| formula | symmetry | system | functional | remark | result |
|---|---|---|---|---|---|
| W4Ir2PtAg | Pmm2 | -0.5% (001) biaxial strain | r2SCAN-L | - | density of states N(E) averaged over approximately E_F ± 0.2 eV 0.525 states/eV per atom |
| Mn5ZnGa4 | P4/mmm | +2.4% (001) biaxial strain, out-of-plane dimension fixed | PBEsol | - | density of states N(E) averaged over approximately E_F ± 0.2 eV 0.575 states/eV per atom; spin polarisation of the electronic states near the Fermi level -37.99 %; maximum local spin moment 2.671 Bohr magnetons; mean in-plane stress σ_∥ (positive = tensile) 7.122 GPa |
| ReNi7 | P-6m2 | - | PBEsol | - | density of states N(E) averaged over approximately E_F ± 0.2 eV 1.435 states/eV per atom |
| Ti2VAu | Ama2 | - | r²SCAN | - | density of states N(E) averaged over approximately E_F ± 0.2 eV 0.788 states/eV per atom; ΔE (vs. P42/mmc phase) -12.78 meV/atom |
| Na3WO4 | I-42m | - | LAK | doubtful: a missing or small moment may come from starting with too little spin, or none | density of states N(E) averaged over approximately E_F ± 0.2 eV 0.483 states/eV per atom |
| Lu3SnC | Pm-3m | - | OFR2 | - | density of states N(E) averaged over approximately E_F ± 0.2 eV 0.393 states/eV per atom |
| Rh7Pt | Fmm2 | - | PBEsol | - | density of states N(E) averaged over approximately E_F ± 0.2 eV 1.687 states/eV per atom |
| Y3Sc3RhPbSi | P-6 | -3.6% (0001) biaxial strain, out-of-plane dimension fixed | PBEsol | doubtful: the average over energy may be far from the value at the Fermi level itself, and can even change the other way | density of states N(E) averaged over approximately E_F ± 0.2 eV 1.008 states/eV per atom |